Computed values

With r2SCAN+rVV10, we obtain for H2 on a Ge(100)-(2×1) slab whose dimers each hold one OH and one H, with all OH on the same side of the row (coverage 0.78 per nm², intact) a Q_Bader(adsorbate), net of -0.01 e and a vacuum level shift ΔE_vac due to adsorption of 0.01 eV.
Calculations on NiCp2 adsorbed on bare monoclinic HfO2(-111) (coverage 0.76 per nm², intact) with r2SCAN+rVV10 yield a Q_Bader(adsorbate), net of 0.07 e, a vacuum level shift ΔE_vac due to adsorption of -0.82 eV and an absolute value of the Hirshfeld magnetic moment on the adsorbate of 1.94 Bohr magnetons.
Calculations on CoCp(CO)2 adsorbed on Si(111), with one CH3 on each top Si atom (coverage 0.87 per nm², intact) with r2SCAN+rVV10 yield a Q_Bader(adsorbate), net of 0.00 e and a vacuum level shift ΔE_vac due to adsorption of -0.38 eV.
Calculations on HCOO on the Ru(10-15) surface at a 2,4-dimethylpentadienyl precoverage of 1.2 nm⁻² (1.69 nm² cell, dmpd: 2,4-dimethylpentadienyl) with rev-vdW-DF2 yield an adsorbate net charge from Bader charge analysis of -0.63 e, an adsorption-induced work function change of -0.04 eV and a highest harmonic vibrational frequency of the adsorbate of 2937 cm^-1.
With r2SCAN+rVV10, we obtain for SiMe2(NMe2)2 adsorbed on hydroxylated bixbyite In2O3(111), with 3.4 bridging OH per nm² (coverage 0.56 per nm², intact) a Q_Bader(adsorbate), net of 0.09 e and a vacuum level shift ΔE_vac due to adsorption of -0.47 eV.
With rev-vdW-DF2, we obtain for CoCl2 on Co/Si-terminated CoSi(100) in the presence of preadsorbed N(CH3)2 (3.4 × 10¹⁴ cm⁻²) (1.17 nm² cell) an adsorbate net charge from Bader charge analysis of -1.05 e, an adsorption-induced work function change of 0.51 eV and a highest harmonic vibrational frequency of the adsorbate of 315 cm^-1.
Calculations on hexafluorobutadiene adsorbed on bare GaN(10-10) (coverage 1.01 per nm², intact) with r2SCAN+rVV10 yield a Q_Bader(adsorbate), net of -0.36 e and a vacuum level shift ΔE_vac due to adsorption of 1.17 eV.
With rev-vdW-DF2, we obtain for SiHCl2 on Si-terminated NiSi2(111) with a preadsorbed CO density of 7.8 × 10¹⁴ cm⁻² (1.15 nm² cell) (remark: an adsorbed state may be short-lived; the layer has a lower arrangement that the search missed; the layer is metastable) an adsorbate net charge from Bader charge analysis of -0.14 e, an adsorption-induced work function change of -0.14 eV and a highest harmonic vibrational frequency of the adsorbate of 2153 cm^-1.
Calculations on Ni(CO)4/Si-covered δ-Ni2Si(100) (b < a < c, Ni-terminated, 13.4 Si/nm²) (1.05 nm² cell) with rev-vdW-DF2 (remark: the surface itself rearranges) yield an adsorbate net charge from Bader charge analysis of -2.32 e, an adsorption-induced work function change of 0.08 eV and a highest harmonic vibrational frequency of the adsorbate of 2055 cm^-1.
Calculations on SiH3CH3 on Si-terminated NbSi2(10-12) with a preadsorbed N(CH3)2 density of 3.9 × 10¹⁴ cm⁻² (1.53 nm² cell) with rev-vdW-DF2 (remark: an adsorbed state may be short-lived) yield an adsorbate net charge from Bader charge analysis of 0.00 e, an adsorption-induced work function change of 0.00 eV and a highest harmonic vibrational frequency of the adsorbate of 3025 cm^-1.
With rev-vdW-DF2, we obtain for SiH3SiH2 adsorbed on Ir(211) precovered with 1.6 hfac per nm² (1.82 nm² cell, hfac: hexafluoroacetylacetonate) (remark: a bond is so stretched that an adsorbate may be little more than its pieces) an adsorbate net charge from Bader charge analysis of 0.71 e, an adsorption-induced work function change of -0.17 eV and a highest harmonic vibrational frequency of the adsorbate of 2164 cm^-1.
Calculations on OOH adsorbed on Mo(110) already carrying 4.5 N(CH3)2 adsorbates per square nanometre (1.12 nm² cell) with rev-vdW-DF2 yield an adsorbate net charge from Bader charge analysis of -0.80 e, an adsorption-induced work function change of 0.57 eV and a highest harmonic vibrational frequency of the adsorbate of 2487 cm^-1.
Calculations on cyclo[CCH2CH2CHCCH2CHCH] adsorbed on Rh(100) with rev-vdW-DF2 yield an adsorbate net charge from Bader charge analysis of -0.40 e, a ΔΦ upon adsorption (1 adsorbate per 1.16 nm²) of -0.98 eV and a highest harmonic vibrational frequency of the adsorbate of 3009 cm^-1.
With rev-vdW-DF2, we obtain for SiH3 adsorbed on Ni/Si-terminated NiSi(111) precovered with 8.6 CO per nm² (1.16 nm² cell) (remark: the surface itself rearranges; the layer rearranges into a higher form than its reference, and a lower one may exist) an adsorbate net charge from Bader charge analysis of 0.20 e, an adsorption-induced work function change of -0.05 eV and a highest harmonic vibrational frequency of the adsorbate of 2221 cm^-1.
With r2SCAN+rVV10, we obtain for EtOH adsorbed on bare WC(0001), ending in W (coverage 1.14 per nm², intact) a Q_Bader(adsorbate), net of -0.01 e and a work function change upon adsorption of -1.14 eV.
With rev-vdW-DF2, we obtain for Co(acac)2 adsorbed on Si-terminated CoSi2(111) precovered with 2.7 N(CH3)2 per nm² (1.49 nm² cell, acac: acetylacetonate) an adsorbate net charge from Bader charge analysis of -0.68 e, an adsorption-induced work function change of -0.46 eV and a highest harmonic vibrational frequency of the adsorbate of 3102 cm^-1.
Calculations on H* on Si-terminated Mo3Si(110) with F preadsorbed at a coverage of 8.9 nm⁻² (1.35 nm² cell) with rev-vdW-DF2 (remark: the surface itself rearranges) yield an adsorbate net charge from Bader charge analysis of -0.37 e, an adsorption-induced work function change of -0.06 eV and a highest harmonic vibrational frequency of the adsorbate of 1206 cm^-1.
Calculations on nitrogen atom adsorbed on Al/Co-terminated CoAl (110) with Al precoverage of 14.3 per nm² (0.91 nm² cell) with rev-vdW-DF2 (remark: the surface itself rearranges) yield an adsorbate net charge from Bader charge analysis of -2.49 e, an adsorption-induced work function change of -0.10 eV and a highest harmonic vibrational frequency of the adsorbate of 721 cm^-1.
Calculations on Al(CH3)3 on Al-terminated Al3Ta(110) with a preadsorbed N(CH3)2 density of 3.6 × 10¹⁴ cm⁻² (1.4 nm² cell) with rev-vdW-DF2 (remark: it may split as it lands) yield an adsorbate net charge from Bader charge analysis of -0.03 e, an adsorption-induced work function change of 0.04 eV and a highest harmonic vibrational frequency of the adsorbate of 3010 cm^-1.
With r2SCAN+rVV10, we obtain for GaMe3 adsorbed on AlN(0001), with three F for every four top Al atoms (coverage 1.00 per nm², intact) (remark: the slab has an unscreened polarization field; at best metastable, as a reacted form is lower in r2SCAN+rVV10; a bond of the surface opens) a Q_Bader(adsorbate), net of 0.08 e and a vacuum level shift ΔE_vac due to adsorption of 0.11 eV.
Calculations on BF3/monolayer WSe2, freestanding (coverage 0.66 per nm², intact) with r2SCAN+rVV10 yield a Q_Bader(adsorbate), net of -0.05 e and a vacuum level shift ΔE_vac due to adsorption of 0.06 eV.
Calculations on CHF3 adsorbed on the clean InP(110) surface (coverage 0.68 per nm², intact) with r2SCAN+rVV10 yield a Q_Bader(adsorbate), net of -0.04 e and a vacuum level shift ΔE_vac due to adsorption of -0.04 eV.
Calculations on SiMe2(NMe2)2 adsorbed on fluorinated bixbyite Y2O3(111), with 3.1 bridging F per nm² (coverage 0.52 per nm², intact) with r2SCAN+rVV10 yield a Q_Bader(adsorbate), net of 0.00 e and a vacuum level shift ΔE_vac due to adsorption of -0.52 eV.
With r2SCAN+rVV10, we obtain for Ga(CH3)3/IrO2(110) (clean surface) (coverage 0.83 per nm², intact) (remark: distant slab atoms move, so it may depend on the cell's size; the thin slab distorts; at best metastable, as a reacted form is lower in r2SCAN+rVV10) a Q_Bader(adsorbate), net of 0.39 e and a work function change upon adsorption of -1.27 eV.